Task: estimate the r²SCAN+U (on a learned potential's structures, which DFT didn't relax again where its forces were small, with any size correction from that potential's own relaxations) result for iron monoxide (FeO) (C2/c, no. 15) (ion: H, by: interstitial, directions: 3).
Answer: migration energy E_m for 3D diffusion of H_i 0.53 eV

Task: estimate the DFT (r2SCAN) result for the (100) surface of Bi15RuLa32Sb15Te (Pm-3m, no. 221).
Answer: r2SCAN energy change on adsorption of N2 without dissociation -0.32 eV

Task: estimate the DFT (r2SCAN) result for Cr8K5S16 (R-3m, no. 166).
Answer: modulus of rigidity 16 GPa and elastic modulus 40 GPa

Task: estimate the the study of a defect (r²SCAN+rVV10, against HSE06's band edges) result for the hydrogen interstitial (H_i) in Ca3SbAs (Pnma, no. 62).
Answer: ΔH_f of the defect at E_F = E_VBM + E_g/2 in its most favorable growth limit 1.20 eV

Task: estimate the hybrid DFT (HSE06) result for Bi3NaO3SICl (P21/m, no. 11).
Answer: calculated smallest direct gap 2.14 eV

Task: estimate the r²SCAN+rVV10 result for Rb10K9InN60 (P1, no. 1).
Answer: cell volume per atom 17 Å^3/atom

Q: What does r²SCAN+U give for WAs2O7 (P21, no. 4)?
A: The modulus of rigidity is 19 GPa and the elastic modulus is 44 GPa.

Q: What does r²SCAN+rVV10 give for Na5PS4Br2 (Amm2, no. 38)?
A: The net magnetization is 0.0 μ_B/atom.